Calculated properties

With G0W0 from PBEsol, we obtain for trigonal RhNi₂Mn₃ [P3̄m1] an excited-electron lifetime at 2 eV from one-shot GW on top of PBEsol of 3.6 fs, an electron inelastic mean free path at 2 eV (G0W0 on top of PBEsol) of 1.1 nm, an electron inelastic mean free path at 5 eV (G0W0 on top of PBEsol) of 0.9 nm, a G0W0/PBEsol hot-hole lifetime at 2 eV of 3.9 fs, a hole inelastic mean free path at 2 eV (G0W0 on top of PBEsol) of 0.7 nm and a ratio of majority-spin to minority-spin electron inelastic mean free paths at 2 eV (G0W0 on PBEsol) of 17.9.
Calculations on tetragonal NiFe₃ [P4/mmm] with G0W0 from PBEsol yield an excited-electron lifetime at 2 eV from one-shot GW on top of PBEsol of 2.7 fs, an electron inelastic mean free path at 2 eV (G0W0 on top of PBEsol) of 0.8 nm, an electron inelastic mean free path at 5 eV (G0W0 on top of PBEsol) of 1.1 nm, a G0W0/PBEsol hot-hole lifetime at 2 eV of 2.8 fs, a hole inelastic mean free path at 2 eV (G0W0 on top of PBEsol) of 0.5 nm and a ratio of majority-spin to minority-spin electron inelastic mean free paths at 2 eV (G0W0 on PBEsol) of 28.4.